Simulation summary

1. TaZrSb (I4/mmm, No. 139), (001) slab, outermost layer Zr, subsurface Sb: r2SCAN surface energy σ 1.01 J/m²
2. YI3 (R-3), (10-11) surface, ending in I over I and Y: r2SCAN+rVV10 surface energy σ 0.32 J/m²
3. Pt5Ti3 (Ibam, No. 72), (010) slab, outermost layer half a layer of Pt, subsurface half a layer of Pt and Ti: r2SCAN surface energy σ 2.24 J/m²
4. AlHfCo2 (Fm-3m, No. 225), (110) slab, outermost layer AlHfCo2, subsurface AlHfCo2: r2SCAN surface energy σ 2.37 J/m²
5. Ga7MgSr2 (P-4m2, No. 115), (112) slab, outermost layer 2 Ga, subsurface Sr2MgGa3: r2SCAN surface energy σ 0.76 J/m²
6. InNiSr3O6 (C2/c, No. 15), (001) slab, outermost layer half a layer of Ni, subsurface O: r2SCAN+U surface energy σ 1.34 J/m²
7. Ni7Co3 (C2/m, No. 12), (510) slab, outermost layer Ni7Co3, subsurface Ni7Co3: r2SCAN surface energy σ 2.18 J/m²
8. Ba6TeSe2S3 (C2/m), (11-2) surface, ending in Ba over Ba4TeSe2S3: r2SCAN+rVV10 surface energy σ 0.43 J/m²
9. PdNiSi2 (P21/m, No. 11), (001) slab, outermost layer Si, subsurface Pd: r2SCAN surface energy σ 1.53 J/m²
10. Fe6Si (R-3m, No. 166), (10-17) slab, outermost layer Fe6Si, subsurface Fe6Si: r2SCAN surface energy σ 2.34 J/m²
11. FeSi-type GaPd, (100) slab, outermost layer GaPd, subsurface GaPd: r2SCAN surface energy σ 1.18 J/m²
12. Fe2YB2 (I4/mmm, No. 139), (103) slab, outermost layer Fe, subsurface B: r2SCAN surface energy σ 2.00 J/m²
13. GaCu2F6 (Pnnm, No. 58), (101) slab, outermost layer F, subsurface CuF: r2SCAN surface energy σ 0.23 J/m²
14. Tm3Ir (Pnma), (001) surface, ending in 2 Tm over Tm: r2SCAN surface energy σ 1.35 J/m²
15. La2MgO4 (I4/mmm), (101) surface, ending in half a plane of MgO over O: r2SCAN surface energy σ 0.95 J/m²
16. Ni2Co (Immm, No. 71), (013) slab, outermost layer Ni2Co, subsurface Ni2Co: r2SCAN surface energy σ 2.27 J/m²
17. Li8PtO6 (R-3), (2-1-13) surface, ending in Li over Li, Li and O: r2SCAN surface energy σ 1.10 J/m²
18. Sc2CaS3 (P-3m1, No. 164), (10-12) slab, outermost layer ScS, subsurface CaS: r2SCAN surface energy σ 0.61 J/m²
19. Co2SrGeN (Cmcm, No. 63), (100) slab, outermost layer Co2SrGeN, subsurface Co2SrGeN: r2SCAN surface energy σ 1.50 J/m²
20. rhombohedral BiAgSe2, (10-11) slab, outermost layer half a layer of Ag, subsurface Se: r2SCAN surface energy σ 0.39 J/m²
21. Cr2Y2Si2C (C2/m, No. 12), (001) slab, outermost layer Si, subsurface Y: r2SCAN surface energy σ 1.45 J/m²
22. Hf4AlSi4 (C2/m), (11-2) surface, ending in half a plane of Al over Si: r2SCAN surface energy σ 1.54 J/m²
23. B19 PtV, (101) slab, outermost layer V, subsurface Pt: r2SCAN surface energy σ 2.76 J/m²
24. Ni3Dy2B6 (Cmmm, No. 65), (221) slab, outermost layer 2 B, subsurface B: r2SCAN surface energy σ 1.96 J/m²